DFT results

1. InGaZnO4 (P2/m), vacancy of O next to a vacancy of O, Ga and Zn ordered in rows, charge +2, on the O site with 1 Zn at 1.98 Å and 3 In at 2.15 to 2.17 Å, atom: Zn with 4 O at 1.89 to 2.09 Å, 2.2 Å from the defect: r2SCAN (remark: the vacancy's electrons may be shared out unevenly) Zn Bader charge q (ground state) 1.27 e, Zn Bader charge variation ΔQ with respect to the perfect lattice -0.06 e
2. wurtzite ZnO (P63mc), In on Zn's site, charge +1, atom: Zn with 4 O at 1.95 to 2.02 Å, 3.3 Å from the defect: r2SCAN Zn Bader charge q (ground state) 1.27 e, Zn Bader charge variation ΔQ with respect to the perfect lattice 0.00 e